Within LDA, Ta2SiSeTe in P3m1, No. 156 (+1% uniaxial strain along [1-100]) is found to have a DOS within ~0.2 eV of EF of 0.276 states/eV per atom.